Relaxed structures from a DFT study of the aqueous cleavage of the Si-Si bond of SiF-Si at a corner of a ten-atom cage cut from silicon and capped with H, as on a (111) face (a cluster model of silicon) by NH2O⁻; 3 further explicit waters

They can include metastable forms and fragments. Learned potentials proposed many of the starting structures.

The reactants' complex (1 F, 23 H, 1 N, 4 O and 10 Si atoms, charge -1, singlet), relaxed in B3LYP-D4 in a continuum of water:
39
pbc="F F F"
F 2.216 -1.459 0.884
Si 1.239 -0.602 -0.156
Si -0.649 -1.9 -0.675
Si -1.963 -0.681 -2.196
Si -2.594 1.359 -1.223
Si -0.686 2.623 -0.702
Si 0.534 3.034 -2.663
Si 1.177 0.996 -3.632
Si -0.734 -0.263 -4.151
Si 2.496 -0.2 -2.101
Si 0.641 1.442 0.838
O -0.633 -1.507 3.439
N 0.062 -0.644 4.342
O -2.86 -0.424 2.759
O 0.866 -3.455 2.682
O 2.69 -0.492 3.672
H -1.436 -2.207 0.547
H -0.204 -3.179 -1.292
H -3.178 -1.48 -2.526
H -3.457 2.12 -2.168
H -3.378 1.104 0.018
H -1.095 3.916 -0.082
H 1.741 3.848 -2.35
H -0.307 3.8 -3.623
H 1.974 1.246 -4.867
H -1.579 0.488 -5.121
H -0.334 -1.55 -4.784
H 2.923 -1.499 -2.689
H 3.714 0.58 -1.747
H 1.873 2.216 1.15
H -0.12 1.226 2.094
H -0.338 0.296 4.235
H -0.186 -0.925 5.298
H -1.965 -0.856 3.012
H -2.657 0.168 2.02
H 0.287 -2.665 2.985
H 1.492 -3.064 2.056
H 1.715 -0.559 3.948
H 2.71 -0.85 2.772

The products' complex (1 F, 23 H, 1 N, 4 O and 10 Si atoms, charge -1, singlet), relaxed in B3LYP-D4 in a continuum of water:
39
pbc="F F F"
F -0.091 -0.285 0.944
Si -1.113 -0.401 -0.549
Si -0.138 -2.518 -0.889
Si 2.112 -2.364 -0.242
Si 3.136 -0.651 -1.477
Si 2.271 1.452 -0.901
Si 2.911 1.83 1.321
Si 2.125 0.228 2.844
Si 2.297 -1.984 2.07
Si -0.035 0.805 3.553
Si -0.055 1.602 -1.204
O -2.099 -0.409 -2.035
N -2.941 -1.567 -2.162
O -2.502 -0.314 0.437
O -3.526 1.667 -2.933
O -4.31 1.71 -0.214
H -0.764 -3.574 -0.035
H -0.184 -3.028 -2.291
H 2.859 -3.629 -0.529
H 2.938 -0.914 -2.933
H 4.61 -0.642 -1.241
H 2.967 2.482 -1.733
H 2.458 3.18 1.768
H 4.404 1.845 1.376
H 3.019 0.329 4.042
H 3.617 -2.514 2.527
H 1.266 -2.804 2.772
H -0.648 1.851 2.697
H -0.954 -0.359 3.635
H -0.306 2.043 -2.609
H -0.524 2.724 -0.334
H -2.29 -0.303 1.382
H -3.874 -1.27 -1.858
H -2.934 2.383 -3.204
H 0.043 1.381 4.93
H -2.923 0.927 -2.646
H -3.693 0.995 0.06
H -4.114 1.822 -1.169
H -3.015 -1.724 -3.171

An intermediate (1 F, 23 H, 1 N, 4 O and 10 Si atoms, charge -1, singlet), relaxed in B3LYP-D4 in a continuum of water:
39
pbc="F F F"
F 2.467 0.419 -0.019
Si 0.841 -0.619 0.223
Si 0.254 -0.001 -1.974
Si -1.683 1.333 -2.054
Si -3.551 -0.031 -1.675
Si -3.286 -1.047 0.42
Si -3.452 0.686 1.988
Si -1.581 2.073 1.727
Si -1.611 3.013 -0.42
Si 0.358 0.782 2.055
Si -1.152 -2.039 0.552
O 4.928 -0.356 0.455
N 4.541 -1.7 0.737
O 1.819 -1.974 0.458
O 1.839 -3.832 -1.581
O 2.526 3.057 -0.569
H -0.058 -1.24 -2.752
H 1.323 0.706 -2.738
H -1.79 1.975 -3.4
H -4.807 0.771 -1.731
H -3.632 -1.055 -2.756
H -4.403 -2.018 0.64
H -4.713 1.461 1.804
H -3.466 0.146 3.379
H -1.623 3.174 2.736
H -2.788 3.917 -0.566
H -0.395 3.857 -0.618
H 0.097 -0.065 3.259
H 1.462 1.711 2.436
H -1.137 -2.722 1.89
H -1.212 -3.175 -0.428
H 4.066 0.079 0.251
H 5.082 -2.294 0.1
H 2.811 -1.84 0.552
H 1.176 -3.522 -2.216
H 1.797 -3.174 -0.846
H 1.605 3.353 -0.627
H 2.465 2.097 -0.37
H 4.884 -1.906 1.68

An intermediate (1 F, 23 H, 1 N, 4 O and 10 Si atoms, charge -1, singlet), relaxed in B3LYP-D4 in a continuum of water:
39
pbc="F F F"
F -1.13 -1.852 1.634
Si -0.409 -0.262 1.602
Si 1.329 -1.083 0.243
Si 0.539 -1.812 -1.852
Si -1.767 -2.236 -1.805
Si -2.934 -0.247 -1.376
Si -2.426 1.275 -3.089
Si -0.141 1.798 -3.193
Si 0.957 -0.245 -3.548
Si 0.596 2.861 -1.213
Si -2.417 0.617 0.753
O -0.175 -0.232 3.29
N 0.115 -1.448 3.992
O 0.359 1.54 1.724
O 2.738 1.364 2.893
O 2.83 -1.226 3.758
H 2.457 -0.131 0.042
H 1.903 -2.288 0.917
H 1.243 -3.084 -2.205
H -2.111 -3.3 -0.821
H -2.18 -2.741 -3.148
H -4.4 -0.538 -1.423
H -3.236 2.511 -2.867
H -2.915 0.687 -4.374
H 0.019 2.545 -4.488
H 0.552 -0.866 -4.847
H 2.434 -0.036 -3.634
H -0.099 4.192 -1.465
H 1.977 3.25 -1.726
H -2.475 2.105 0.713
H -3.504 0.169 1.676
H 1.273 1.533 2.145
H -0.486 -2.178 3.594
H 0.449 1.985 0.799
H 3.452 1.493 2.251
H 2.821 0.417 3.186
H 3.144 -1.816 3.056
H 1.856 -1.446 3.866
H -0.238 -1.276 4.938

An intermediate (1 F, 23 H, 1 N, 4 O and 10 Si atoms, charge -1, singlet), relaxed in B3LYP-D4 in a continuum of water:
39
pbc="F F F"
F 1.022 0.031 2.37
Si 0.602 0.415 0.658
Si 2.491 -0.775 -0.105
Si 1.948 -2.557 -1.541
Si 0.138 -3.782 -0.69
Si -1.787 -2.445 -0.605
Si -2.237 -1.567 -2.731
Si -0.42 -0.221 -3.34
Si 1.383 -1.685 -3.642
Si 0.063 1.295 -1.599
Si -1.476 -0.68 0.919
O 0.748 2.111 1.022
N 1.459 2.63 2.166
O -1.753 3.389 1.178
O -0.621 0.856 4.497
O -0.584 3.581 3.763
H 3.376 0.148 -0.88
H 3.337 -1.329 0.994
H 3.13 -3.462 -1.668
H -0.11 -4.976 -1.549
H 0.464 -4.283 0.676
H -2.937 -3.284 -0.15
H -2.455 -2.664 -3.717
H -3.495 -0.769 -2.67
H -0.723 0.46 -4.637
H 1.039 -2.782 -4.592
H 2.564 -0.967 -4.204
H -1.108 2.232 -1.607
H 1.191 2.127 -2.139
H -2.576 0.303 0.675
H -1.718 -1.237 2.283
H 1.829 1.819 2.672
H 2.266 3.119 1.767
H -0.891 2.937 1.036
H -2.416 2.701 1.012
H -0.061 0.506 3.778
H -0.673 1.819 4.305
H -1.252 3.627 3.049
H 0.241 3.36 3.244

An intermediate (1 F, 23 H, 1 N, 4 O and 10 Si atoms, charge -1, singlet), relaxed in B3LYP-D4 in a continuum of water:
39
pbc="F F F"
F -1.083 -2.783 -2.416
Si -0.179 -1.806 -1.437
Si -0.141 -2.974 0.604
Si -1.672 -2.11 2.169
Si -3.413 -1.026 1.03
Si -2.603 0.918 -0.001
Si -1.563 2.308 1.579
Si 0.234 1.2 2.597
Si -0.705 -0.632 3.717
Si 1.812 0.568 0.949
Si -1.114 0.333 -1.726
O 1.329 -1.734 -2.169
N 2.115 -2.942 -2.041
O 2.723 2.491 -1.603
O 0.633 4.345 -1.635
O 2.634 0.378 -3.494
H -0.56 -4.376 0.299
H 1.235 -3.034 1.157
H -2.252 -3.279 2.899
H -4.003 -1.934 0.004
H -4.498 -0.669 1.987
H -3.746 1.641 -0.636
H -1.097 3.533 0.859
H -2.604 2.761 2.549
H 0.761 2.136 3.644
H -1.762 -0.289 4.719
H 0.351 -1.38 4.463
H 0.8 -0.367 0.282
H 2.502 -0.509 1.777
H -1.874 0.289 -3.01
H -0.041 1.345 -1.875
H 2.987 -2.627 -1.603
H 2.359 -3.184 -3.007
H 2.562 1.964 -0.764
H 3.6 2.889 -1.481
H 1.372 3.695 -1.614
H 0.055 4.078 -0.904
H 2.163 -0.335 -3.016
H 2.681 1.119 -2.852

A reactant or product on its own (1 F, 18 H, 1 N, 1 O and 10 Si atoms, singlet), relaxed in B3LYP-D4 in a continuum of water:
31
pbc="F F F"
N 2.904 1.966 -0.251
O 3.601 1.299 0.836
Si 2.326 0.239 1.153
F 2.928 -0.642 2.401
Si 2.088 -1.177 -0.708
Si 0.403 -0.489 -2.2
Si -1.484 -1.867 -1.968
Si -2.457 -1.643 0.157
Si -1.02 -2.455 1.823
Si -2.971 0.612 0.558
Si -1.091 1.997 0.304
Si -0.26 1.737 -1.874
Si 0.517 1.51 1.951
H 2.861 2.958 -0.001
H 3.501 1.873 -1.077
H 3.398 -1.14 -1.42
H 1.847 -2.581 -0.277
H 0.928 -0.654 -3.588
H -1.099 -3.287 -2.198
H -2.495 -1.494 -2.997
H -3.713 -2.448 0.209
H 0.229 -1.652 1.844
H -1.651 -2.353 3.164
H -0.646 -3.871 1.57
H -4.024 1.041 -0.406
H -3.523 0.766 1.933
H -1.531 3.408 0.505
H 0.834 2.697 -2.173
H -1.378 2.018 -2.821
H -0.125 0.839 3.115
H 1.104 2.793 2.434
